1. diamond cubic silicon, substitutional nitrogen atom (NSi), charge -1, C3v symmetry, local vibrational mode: the only one, 2-fold degenerate: HSE06 at r2SCAN's lattice harmonic wavenumber (64-site cell, one k-point) 703 cm-1
2. α-quartz SiO2 (space group P3221), Ge on Si's site next to N on O's site, charge 0, C1 symmetry, local vibrational mode: the only one, an asymmetric Si-N-Ge stretch, in a phonon gap: RPBE at r2SCAN's lattice (remark: its lab check passed, but had no case like this) harmonic wavenumber 939 cm-1